Calculated properties

gaseous PI⁺, doublet, cation of: phosphorus monoiodide
functional: ωB97X-D3(BJ)
R_P–I: 2.228 Å

the aqueous equilibrium [Cu(H2O)6]²⁺ + C4H4NO2⁻ ⇌ [Cu(C4H4NO2)(H2O)4]⁺ + 2 H2O, ligand, in any protonation state: succinimidate
functional: ωB97M-V/SMD//B3LYP-D4 with no outer waters
remark: this method missed its lab check; the method's mean absolute error on like measurements is 8.1 log units
lg K for complex formation at 25 °C: 13.4
standard Gibbs energy of reaction (ΔrG°) at 25 °C: -76.3 kJ mol⁻¹

pre-reaction complex of the gas-phase oxidative addition Co(CO)2(NO) + CH3CH2I → Co(C2H5)I(CO)2(NO), singlet
functional: ωB97X-D3(BJ)
remark: spin-contaminated
carbon–iodine distance for the bond that the reaction cleaves: 2.13 Å
MBO(C–I) for the bond broken during the reaction: 1.01
r(Co–C) for the bond made in the reaction: 3.53 Å
Mayer bond order (MBO) of the Co–C bond created during the reaction: 0.00
r(Co–I) for the bond made in the reaction: 2.62 Å
Mayer bond order (MBO) of the Co–I bond created during the reaction: 0.47

bixbyite In2O3 (space group Ia-3), interstitial F next to interstitial H, charge +1, spin 1/2, about C1 symmetry, nucleus: In with 6 O at 2.09 to 2.24 Å, 2.24 Å from the atom with the most spin
functional: hybrid DFT (HSE06)
remark: the defect's images may have set the spin's place; the isotropic part lacks core polarization
¹¹⁵In HFC tensor principal value closest to zero: -276 MHz
intermediate-magnitude principal value of the ¹¹⁵In hyperfine tensor: -287 MHz
largest-magnitude principal component of the indium-115 hyperfine interaction: -299 MHz

TaCoB2 (space group Pnma, No. 62), r2SCAN structure, axes b < a < c
functional: DFT (PBEsol)
⟨vF⟩: 2.26 ×10⁵ m/s

the gas-phase reaction TaF4(NH2) → TaF4 + NH2
functional: PBE0-D3(BJ)
interatomic distance from tantalum to the nitrogen atom of the leaving ligand in the reactant: 1.941 Å
summed Wiberg-Mayer bond order to the departing ligand: 1.13
inverse compliance constant of the breaking bond: 429 N/m
Bader charge of the leaving ligand in the reactant: -0.46 e
De to unrelaxed fragments: 460 kJ mol⁻¹

a-In-Ga-O (cation ratio In:Ga = 3:1), In atom (neighbours O at 2.05, 2.10, 2.11, 2.11 and 2.22 Å; nearest metal In at 3.16 Å; 4.99 Å from the defect) at an O vacancy (charge +1; the missing O was bonded to 2 In and 2 Ga; nearest metals Ga at 1.8 Å, Ga at 2.2 Å, In at 2.5 Å, In at 2.6 Å and In at 3.6 Å)
functional: LAK on r²SCAN geometries
remark: a learned potential made the glass; it may ionize in a larger cell; this form is never the stable one in HSE06
site-projected s spin magnetisation (PAW sphere): 0.007 electrons
on-site p spin magnetisation within the PAW radius: 0.003 electrons
local d spin magnetization in the PAW sphere: 0.001 electrons

gaseous Cu(NH3), name: amminecopper
functional: ωB97M-V//ωB97X-D3(BJ)
remark: not checked against measurements; the ion is at best metastable
AEA: 0.24 eV
negative-ion vertical detachment energy: 0.27 eV

copper, Al–vacancy pair (Al_{Cu}–Vac_{Cu}), in the lowest form on its migration path
functional: RPBE
remark: a rival form or path lies close; the same calculation in PBEsol missed its lab check
relaxation volume ΔV_rel: -2.0 Å^3

gaseous Hf(iBu)Cl3
functional: PBE0-D3(BJ)
Hf-C bond distance, center to ligand: 2.150 Å
min. d(Hf-Cl) (central atom–ligand): 2.313 Å
maximum centre–ligand Hf–Cl bond distance: 2.327 Å
partial charge on the central Hf from IAO population analysis: 1.26 e
QTAIM charge on the central Hf: 2.36 e

gaseous LaCl3⁻, doublet, anion of: lanthanum trichloride
functional: ωB97X-D3(BJ)
stockholder (Hirshfeld) charge on La: 0.26 e
Hirshfeld charge per Cl atom: -0.42 e
spin population (Hirshfeld) of the lanthanum atom: 0.95
Hirshfeld spin density on each chlorine atom: 0.02

ion-pair production in the gas phase (e + PFBr → PBr⁺ + F⁻ + e)
functional: PBE0-D3(BJ)//ωB97X-D3(BJ)
remark: not checked against measurements
thermochemical threshold Eth(0 K): 10.53 eV

reaction Ru(C2H5)Cp(CO)* → Ru(C2H5)(Cp)* + CO* on Ru(0001)
functional: rev-vdW-DF2
remark: this method puts whole depositions too far uphill
ΔE_rxn (species adsorbed separately): -0.12 eV

rutile SnO2 (space group P42/mnm), B on O's site, in the growth that favours it most, with chemical potentials relative to the elements of -2.24 eV for B and -2.81 eV for O
functional: r²SCAN with HSE06 band edges
remark: an unsure finite-size correction; not checked against measurements
E_f(q = +5, EF = E_VBM): -7.42 eV
E_f(q = +4, EF = E_VBM): -5.90 eV
formation energy with the Fermi level at midgap: -0.29 eV

H3O⁺-assisted aqueous reaction of HF with the low-k SiOCH model cluster Si(OSiH3)(CH3)2-OSiH3 that breaks the Si–O bond, 3 further explicit waters, etchant at 1 mol/L, its parts already together, direct path with no adduct
functional: LC-ωPBE-D3(BJ)/SMD//B3LYP-D4
remark: this method missed its lab check
free energy of activation ΔG_act (25 °C, max. rise from reactants or any prior minimum): 82.1 kJ mol⁻¹
lg(k/s⁻¹) per bond from Eyring theory at 25 °C and c(preassociated etchant) = 1 mol/L: -1.6

Si3N4/GaN(1-100), N atom (bonded to 1 H at 1.01 Å and 2 Si at 1.69 Å; 1.5 Å into the amorphous Si3N4 from the interface) in a stack
functional: r²SCAN ΔSCF on HSE06 geometries
remark: atoms' shifts narrowly missed their lab check; one small model of the interface; includes this model's interface dipole
core-level shift (CLS) of N 1s from its mean binding energy at interior sites of the GaN: -0.12 eV

the gas-phase ligand exchange TaF5 + Si2H6 → TaHF4 + SiH3SiH2F
functional: ωB97X-D3(BJ)
activation entropy ΔS‡ at 298 K and 1 bar for the singlet pathway from isolated reactants: -155.1 J/(mol K)
ZPE contribution to ΔH‡ relative to the separated reactants on the singlet surface: 6.6 kJ mol⁻¹

InGaZnO4 in a low-density amorphous state at 4.75 g/cm³, Ga atom (bonded to 5 O at 1.84 to 2.08 Å), defect-free, quenched sample 7
functional: DFT (r2SCAN)
remark: such values missed their lab check; a learned potential made the glass
gallium-71 quadrupolar coupling C_Q: 14.5 MHz
EFG asymmetry parameter η: 0.63

amorphous carbon-doped silicon oxide (SiCOH) with a methyl/Si molar ratio of one third (represented by Si30C10O55H30), reaction Si-O + HCl → Si-Cl + H-O of one molecule with one Si-O bond, at one 1.62 Å bond picked for a low transition state, with the attacked Si bonded to 4 O, and the leaving O to 2 Si at an angle of 122° to the bond, at the transition state
functional: r²SCAN+rVV10
remark: the glass is a bond-switching model
attacked-Si Bader charge: 3.21 e
net Bader charge on the departing O: -1.55 e
Bader charge q of the Cl from the incoming molecule: -0.66 e
partial charge (Bader) on the transferred H: 0.61 e

amorphous In-Ga-Zn oxide (In:Ga:Zn = 1:4:1), O atom (bonded to 1 In and 2 Ga; 3.21 Å from the defect) at an O vacancy (charge 0; the missing O was bonded to 1 In and 2 Ga; nearest metals Ga at 1.3 Å, Ga at 1.7 Å, In at 2.5 Å, Ga at 3.1 Å and Ga at 3.4 Å)
functional: HSE06 on r²SCAN geometries
remark: such values missed their lab check; a learned potential made the glass
C_Q(¹⁷O): 5.65 MHz

BaMg2 (space group P63/mmc, No. 194), r2SCAN structure
functional: LAK + Boltzmann transport with a constant mean free path
remark: the same calculation in r2SCAN missed its lab check; so anisotropic that a polycrystal's value can lie far from the mean
nH(295 K) from the magnitude of the mean Hall coefficient: 0.913 ×10²² cm⁻³
Hall mobility μH at 295 K per nanometer of mean free path: 2.90 cm²/Vs

Cr–Ge pair (neutral atoms, isolated), lowest electronic state found, classical scattering by the repulsive part of the potential, by centre-of-mass energy
functional: scalar-relativistic MP2
remark: not checked against measurements
momentum-transfer cross section at 100 eV: 3.62 Å²
momentum-transfer cross section at 300 eV: 2.22 Å²
momentum-transfer cross section at 1000 eV: 1.13 Å²
momentum-transfer cross section at 3000 eV: 0.581 Å²

Cl-terminated m-HfO2(-111) (9.2 Cl nm⁻²), reaction Hf* + 4 Cl* + HNMe2(g) → Hf vacancy + HfCl3(NMe2)(g) + HCl(g) at a top Hf atom (originally bonded to 4 O and 3 Cl), 1.31 nm² cell
functional: HSE06-D3(BJ)//r²SCAN+rVV10
remark: r2SCAN+rVV10 missed its lab check on which materials etch; includes the strain of a crowded layer; may include a rearrangement of the surface
overall reaction energy per atom removed: 2.62 eV

gas-phase ion-pair formation e⁻ + MgCl(OMe) → Mg(OMe)⁺ + Cl⁻ + e⁻
functional: PBE0-D3(BJ)//ωB97X-D3(BJ)
remark: not checked against measurements
thermochemical threshold Eth(0 K): 8.63 eV